SrYSi4N7 (P63mc) by r²SCAN + SOC => spin-orbit-induced spin splitting in the valence band 0.00 meV, conduction-band spin splitting 0.00 meV
RbSnBr2Cl (I4/mcm, #140) by r²SCAN + SOC => spin-orbit-induced spin splitting in the valence band 0.00 meV, α (VB spin splitting) 0.00 eV Å, CB split-off energy 0.48 eV, conduction-band spin splitting 0.00 meV, spin-splitting coefficient α for conduction electrons 0.00 eV Å
RbCON4H (P-1, #2) by r²SCAN + SOC => spin-orbit-induced spin splitting in the valence band 0.00 meV, α (VB spin splitting) 0.00 eV Å, conduction-band spin splitting 0.00 meV, spin-splitting coefficient α for conduction electrons 0.00 eV Å
ScAlSe3 (Pnma, #62) by r²SCAN + SOC => spin-orbit-induced spin splitting in the valence band 0.00 meV, α (VB spin splitting) 0.00 eV Å, conduction-band spin splitting 0.00 meV, spin-splitting coefficient α for conduction electrons 0.00 eV Å
SrCd3O4 (Cmmm, #65) by r²SCAN + SOC => spin-orbit-induced spin splitting in the valence band 0.00 meV, α (VB spin splitting) 0.00 eV Å, conduction-band spin splitting 0.00 meV, spin-splitting coefficient α for conduction electrons 0.00 eV Å
Sr4BiTe2Br (I4/mmm, #139) by r²SCAN + SOC => spin-orbit-induced spin splitting in the valence band 0.00 meV, α (VB spin splitting) 0.00 eV Å, conduction-band spin splitting 0.00 meV, spin-splitting coefficient α for conduction electrons 0.00 eV Å
TlP4N7 (Pmn2_1, #31) by r²SCAN + SOC => spin-orbit-induced spin splitting in the valence band 8 meV, conduction-band spin splitting 0.00 meV, spin-splitting coefficient α for conduction electrons 0.10 eV Å
C13H16N2O3 (P-1, #2) by r²SCAN + SOC => spin-orbit-induced spin splitting in the valence band 0.00 meV, α (VB spin splitting) 0.00 eV Å, conduction-band spin splitting 0.00 meV, spin-splitting coefficient α for conduction electrons 0.00 eV Å
Rb4NaTl3Br8 (R-3m, #166) by r²SCAN + SOC => spin-orbit-induced spin splitting in the valence band 0.00 meV, α (VB spin splitting) 0.00 eV Å, conduction-band spin splitting 0.00 meV, spin-splitting coefficient α for conduction electrons 0.00 eV Å
C18H9BO3 (C2/c, #15) by r²SCAN + SOC => spin-orbit-induced spin splitting in the valence band 0.00 meV, α (VB spin splitting) 0.00 eV Å, conduction-band spin splitting 0.00 meV, spin-splitting coefficient α for conduction electrons 0.00 eV Å
Rb5AgO2(CO3) (Pmm2, #25) by r²SCAN + SOC => spin-orbit-induced spin splitting in the valence band 0.00 meV, conduction-band spin splitting 0.00 meV
Tl2InSbBr6 (R3, #146) by r²SCAN + SOC => spin-orbit-induced spin splitting in the valence band 20 meV, α (VB spin splitting) 0.32 eV Å, conduction-band spin splitting 260 meV, spin-splitting coefficient α for conduction electrons 1.2 eV Å
RbNa2AgO2 (Pnnm) by r²SCAN + SOC => spin-orbit-induced spin splitting in the valence band 0.00 meV, α (VB spin splitting) 0.00 eV Å, conduction-band spin splitting 0.00 meV, spin-splitting coefficient α for conduction electrons 0.00 eV Å
RhSbSe (P2_13, #198) by r²SCAN + SOC => spin-orbit-induced spin splitting in the valence band 72 meV, conduction-band spin splitting 17 meV
C6H6NBr (P2_1/m, #11) by r²SCAN + SOC => spin-orbit-induced spin splitting in the valence band 0.00 meV, α (VB spin splitting) 0.00 eV Å, conduction-band spin splitting 0.00 meV, spin-splitting coefficient α for conduction electrons 0.00 eV Å
Na2CdHfO4 (P2/m) by r²SCAN + SOC => spin-orbit-induced spin splitting in the valence band 0.00 meV, α (VB spin splitting) 0.00 eV Å, conduction-band spin splitting 0.00 meV, spin-splitting coefficient α for conduction electrons 0.00 eV Å
NaCdPS4 (I-4, #82) by r²SCAN + SOC => spin-orbit-induced spin splitting in the valence band 0.00 meV, conduction-band spin splitting 0.00 meV
RbLiPbBr4 (P2_1/m, #11) by r²SCAN + SOC => spin-orbit-induced spin splitting in the valence band 0.00 meV, α (VB spin splitting) 0.00 eV Å, conduction-band spin splitting 0.00 meV, spin-splitting coefficient α for conduction electrons 0.00 eV Å
Cs6Au2HCl3 (C2/m, #12) by r²SCAN + SOC => spin-orbit-induced spin splitting in the valence band 0.00 meV, α (VB spin splitting) 0.00 eV Å, conduction-band spin splitting 0.00 meV, spin-splitting coefficient α for conduction electrons 0.00 eV Å
Cs2SrPa2S7 (I4/mmm) by r²SCAN + SOC => spin-orbit-induced spin splitting in the valence band 0.00 meV, α (VB spin splitting) 0.00 eV Å, conduction-band spin splitting 0.00 meV, spin-splitting coefficient α for conduction electrons 0.00 eV Å
Na10SrSi12 (I-43m, #217) by r²SCAN + SOC => spin-orbit-induced spin splitting in the valence band 0.00 meV, conduction-band spin splitting 0.00 meV
C24H30N6O6S4 (P-1, #2) by r²SCAN + SOC => spin-orbit-induced spin splitting in the valence band 0.00 meV, α (VB spin splitting) 0.00 eV Å, conduction-band spin splitting 0.00 meV, spin-splitting coefficient α for conduction electrons 0.00 eV Å
BaLaSb2Te6 (P2_1/c, #14) by r²SCAN + SOC => spin-orbit-induced spin splitting in the valence band 0.00 meV, α (VB spin splitting) 0.00 eV Å, conduction-band spin splitting 0.00 meV, spin-splitting coefficient α for conduction electrons 0.00 eV Å
C12H14N2O3S (P-1, #2) by r²SCAN + SOC => spin-orbit-induced spin splitting in the valence band 0.00 meV, α (VB spin splitting) 0.00 eV Å, conduction-band spin splitting 0.00 meV, spin-splitting coefficient α for conduction electrons 0.00 eV Å